DFT results

r2SCAN + transition-state theory with a kT/h prefactor gives a missing O atom near the SiO<sub>2</sub>-on-4H-SiC interface on the polar faces (model 3) (0.6 Å into the amorphous SiO2 from interface 2, the C face, (000-1), of 4H-SiC against SiO2, total charge 0, reaction: Si-C + H2 → Si-H + H-C) (remark: one path at one site in one model; may include a change elsewhere in the stack; not checked against measurements) a log₁₀ of the forward reaction rate (s⁻¹) including zero-point energy at 125 °C of -22.9, a log₁₀ of the forward reaction rate (s⁻¹) including zero-point energy at 400 °C of -8.0, a log10 of the backward rate constant in s⁻¹, including ZPE correction, at 125 °C of -14.1 and a log10 of the backward rate constant in s⁻¹, including ZPE correction, at 400 °C of -2.8. HSE06 + transition-state theory with a kT/h prefactor gives V_O near the Al<sub>2</sub>O<sub>3</sub>/InP(001) interface (In-terminated InP) (5.8 Å into the amorphous Al2O3 from interface 1, the upper cation-terminated (001) face of InP against Al2O3, total charge +1, reaction: H in the O vacancy → the vacancy + H on a nearby anion) (remark: one path at one site in one model; not checked against measurements) a log₁₀ of the forward reaction rate (s⁻¹) including zero-point energy at 125 °C of -15.3 and a log₁₀ of the forward reaction rate (s⁻¹) including zero-point energy at 400 °C of -3.5. HISS + transition-state theory with a kT/h prefactor gives a regular Si-O bond near the interface of SiO<sub>2</sub> on GaN(1-100) (1.3 Å into the amorphous SiO2 from interface 1, total charge 0, reaction: Si-O + HF → Si-F + H-O) (remark: one path at one site in one model; an end point may not be fully relaxed; not checked against measurements) a log₁₀ of the forward reaction rate (s⁻¹) including zero-point energy at 125 °C of -9.5, a log₁₀ of the forward reaction rate (s⁻¹) including zero-point energy at 400 °C of -0.1, a log10 of the backward rate constant in s⁻¹, including ZPE correction, at 125 °C of 3.7 and a log10 of the backward rate constant in s⁻¹, including ZPE correction, at 400 °C of 7.7. HSE06 + transition-state theory with a kT/h prefactor predicts that a normal Ge-Ge bond close to the Ge(001)/GeO<sub>2</sub> interface in model 2 (0.0 Å into the Ge from interface 1, total charge 0, reaction: Ge-Ge + HF → Ge-F + H-Ge) (remark: one path at one site in one model; may include a change elsewhere in the stack; not checked against measurements) has a log₁₀ of the forward reaction rate (s⁻¹) including zero-point energy at 125 °C of -9.5 and a log₁₀ of the forward reaction rate (s⁻¹) including zero-point energy at 400 °C of -0.1. RPBE + transition-state theory with a kT/h prefactor gives an O vacancy near the interface of amorphous Al2O3 on β-Ga2O3(-201) (1.0 Å into the amorphous Al2O3 from interface 2, total charge 0, reaction: the O vacancy + H2 → 2 H on its cations) (remark: one path at one site in one model; not checked against measurements) a log₁₀ of the forward reaction rate (s⁻¹) including zero-point energy at 125 °C of 1.6, a log₁₀ of the forward reaction rate (s⁻¹) including zero-point energy at 400 °C of 6.4, a log10 of the backward rate constant in s⁻¹, including ZPE correction, at 125 °C of -18.0 and a log10 of the backward rate constant in s⁻¹, including ZPE correction, at 400 °C of -5.1. RPBE + transition-state theory with a kT/h prefactor gives a Si-centred dangling bond with O₂Si back-bonds near the interface of SiO<sub>2</sub> on Si(001), model #2 (0.9 Å into the amorphous SiO2 from interface 1, total charge 0, reaction: Si-H + H2S → Si-SH + H2) (remark: one path at one site in one model; not checked against measurements) a log₁₀ of the forward reaction rate (s⁻¹) including zero-point energy at 125 °C of -5.4, a log₁₀ of the forward reaction rate (s⁻¹) including zero-point energy at 400 °C of 2.3, a log10 of the backward rate constant in s⁻¹, including ZPE correction, at 125 °C of -0.6 and a log10 of the backward rate constant in s⁻¹, including ZPE correction, at 400 °C of 5.2. r2SCAN + transition-state theory with a kT/h prefactor gives oxygen vacancy near the Al<sub>2</sub>SiO<sub>5</sub>/GaN(0001) interface (0.8 Å into the amorphous Al2SiO5 from interface 1, the Ga face, (0001), of GaN against Al2SiO5, total charge +2, reaction: H in the O vacancy + H on a nearby anion → the vacancy + H2) (remark: one path at one site in one model; the reactants have a lower arrangement; not checked against measurements) a log₁₀ of the forward reaction rate (s⁻¹) including zero-point energy at 125 °C of -1.3 and a log₁₀ of the forward reaction rate (s⁻¹) including zero-point energy at 400 °C of 4.7. RPBE + transition-state theory with a kT/h prefactor predicts that an O vacancy near the interface of amorphous Hf0.5Zr0.5O2 on amorphous SiO2 (5.4 Å into the amorphous SiO2 from interface 1, total charge 0, reaction: Si-Si + H2 → Si-H + H-Si) (remark: one path at one site in one model; not checked against measurements) has a log₁₀ of the forward reaction rate (s⁻¹) including zero-point energy at 125 °C of -32.9 and a log₁₀ of the forward reaction rate (s⁻¹) including zero-point energy at 400 °C of -14.0.